Calculated properties

Within PBEsol on HSE06 geometries, the Y–Y complex (Y(Al)–Y(Al)) in 2H-AlN (charge -1, spin 1/2, about Cs symmetry, nucleus: Al with 4 N at 1.87 to 1.90 Å, 5.33 Å from the atom with the most spin) (remark: the isotropic part lacks core polarization) is found to have an a_iso(²⁷Al) of 37.0 MHz and a ²⁷Al anisotropic hyperfine constant b (A∥ = a + 2b) of 0.92 MHz.
The Si–C complex (Si(Al)–C(O)) in α-Al2O3 (space group R-3c, #167) (charge +2, spin 1/2, about C1 symmetry, nucleus: Al with 6 O at 1.83 to 2.01 Å, 2.95 Å from the atom with the most spin) was studied in r2SCAN on HSE06 geometries (remark: the isotropic part lacks core polarization), where its a_iso(²⁷Al) equals 16.7 MHz and its ²⁷Al anisotropic hyperfine constant b (A∥ = a + 2b) equals 1.66 MHz.